{"compound": "BeP4SiSnZn", "space_group": "I-4", "method": "HISS", "calculated min. direct gap [eV]": 2.307}
{"compound": "AsSeCl", "space_group": "P21/m", "method": "HSE06+D3(BJ)", "calculated min. direct gap [eV]": 1.428, "hole effective mass (harmonic mean over directions) [m₀]": 1.052, "Hill-averaged shear modulus GH [GPa]": 12.18, "Young's modulus (Voigt–Reuss–Hill average) [GPa]": 31.60, "Poisson's ratio (Voigt–Reuss–Hill average)": 0.297}
{"compound": "ordered Sr0.25Ca0.75S", "space_group": "P4/mmm", "method": "revTPSS", "calculated min. direct gap [eV]": 2.459}
{"compound": "La4O9Sr3", "space_group": "R3", "method": "HSE06", "calculated min. direct gap [eV]": 4.685}
{"compound": "As2B3Sb", "space_group": "Imm2", "method": "DD-r2SCANH", "calculated min. direct gap [eV]": 2.047}
{"compound": "Cl4NaOTa", "space_group": "C2", "method": "r2SCAN+D3(BJ)", "calculated min. direct gap [eV]": 3.284}
{"compound": "B4InNP4", "space_group": "R3m", "method": "r2SCANh", "calculated min. direct gap [eV]": 1.553}
{"compound": "IrSF", "space_group": "P3m1", "system": "at 6 GPa", "method": "HSE06+D3", "calculated min. direct gap [eV]": 3.191}
{"compound": "O6P2Sr", "space_group": "P-31m", "method": "HSE06", "calculated min. direct gap [eV]": 7.919}
{"compound": "CaClI", "space_group": "C2/m", "system": "under uniaxial strain of -3% in the [001] direction", "method": "PBEsol+D3(BJ)", "calculated min. direct gap [eV]": 4.121}
{"compound": "AuI2In", "space_group": "C2/m", "method": "B1WC", "calculated min. direct gap [eV]": 1.859}
{"compound": "Na2RbSc3Se6", "space_group": "Cm", "method": "HSE12", "calculated min. direct gap [eV]": 3.278}